According to DFT (PBE), CoAs2 (Pnnm) has a density of states within about 0.2 eV of the Fermi level of 0.339 states/eV per atom.